First-principles data

crystal  symmetry  functional  E_f [eV/atom]
As4 Co1 Zr2  P-4m2  OFR2  -0.81
Hf1 In3 Nb2 Ti6  Cmmm  mBEEF  -0.17